Computed values

Formula	Case	Method	Remark	Result
NH2/H-terminated Si(100)-(2×1) (one of each per dimer, all NH2 on the same side of the dimer row)	band of the antisymmetric N-H stretch of weakly hydrogen-bonded NH2 bonded to Si (one mode per cell) at the reacting site after the step N-H* + SiMe3(NMe2) → N-SiMe3* + HNMe2, 1.2 nm² cell	DFT-PBEsol	the product may have lower forms	average length of the stretching bonds 1.024 angstrom
OH-terminated amorphous SiO2 (4.1 OH nm⁻²)	band of the Si-O stretch of OH bonded to Si (mixed with the motion of the slab's own bonds; bend of OH bonded to Si; the higher in wavenumber of 2 such; one mode per cell) at the reacting site after the step O-H* + O-SiH3* → (O)2SiH2* + H2 (earlier: SiH3(NiPr2) binds at O-H and loses NiPr2 as HNiPr2), 1.5 nm² cell	DFT-PBEsol	one small patch, and a learned potential made the glass; the product may have lower forms	average length of the stretching bonds 1.614 angstrom
β-Si3N4(0001) with surface densities of 6.0 nm⁻² for NH2 and 6.0 nm⁻² for NH	band of the N-H stretch of weakly hydrogen-bonded NH bonded to Hf and Si (one mode per cell) at the reacting site after the step N-H* + Hf(NEtMe)4 → N-Hf(NEtMe)3* + HNEtMe, 1.5 nm² cell	rev-vdW-DF2	the product may have lower forms	average length of the stretching bonds 1.024 angstrom
clean GaN(10-10)	band of the antisymmetric Ga-N stretch of NH bonded to three Ga (mixed with the skeletal bend at NH bonded to three Ga; 2 modes per cell) at the reacting site after the step H2O(g) → OH* + H* (at two bonded surface atoms (bare Ga and bare N)), 1.3 nm² cell	DFT-PBEsol	the product may have lower forms	average length of the stretching bonds 1.945 angstrom
hydroxylated α-Al2O3(0001), with 15.3 bridging OH per nm²	band of the antisymmetric Hf-Cl stretch of Cl bonded to Hf (one mode per cell) at the reacting site after the step O-H* + HfCl4 → O-HfCl3* + HCl, 1.4 nm² cell	DFT-PBEsol	the product may have lower forms	average length of the stretching bonds 2.404 angstrom
Ge(100)-(2×1), with one OH and one H on each dimer, and every OH on the same side of the row	band of the Hf-N stretch of N bonded to two C and Hf (mixed with the rock of CH3 bonded to C; rock of CH3 bonded to N; the highest in wavenumber of 3 such; one mode per cell) at the reacting site after the step O-H* + Hf(NEtMe)4 → O-Hf(NEtMe)3* + HNEtMe, 1.3 nm² cell	rev-vdW-DF2	the product may have lower forms	average length of the stretching bonds 2.022 angstrom
hydroxylated monoclinic HfO2(-111) with terminal and bridging OH densities of 2.3 and 2.3 nm⁻² respectively	band of the symmetric C-H stretch of CH2 bonded to C and S (one mode per cell) at the reacting site after the step OH* + EtSH → SEt* + H2O, 1.3 nm² cell	r2SCAN+rVV10	the product may have lower forms	average length of the stretching bonds 1.093 angstrom; Cartesian interatomic force constant along the bond 30.1 eV/Å²
bare AlN(10-10)	band of the Mo-O stretch of O bonded to Al and Mo (mixed with the Al-O stretch of O bonded to Al and Mo; one mode per cell) at the reacting site after the step MoO2Cl2 → MoO2Cl* + Cl*, 0.9 nm² cell	rev-vdW-DF2	the product may have lower forms	average length of the stretching bonds 1.841 angstrom
bare ruthenium (0001) substrate	band of the symmetric C-H stretch of CH3 bonded to C (one mode per cell) at the reacting site after the step EtSH → SEt* + H* (EtSH dissociates at a bond to H), 1.0 nm² cell	DFT-PBEsol	the product may have lower forms	average length of the stretching bonds 1.104 angstrom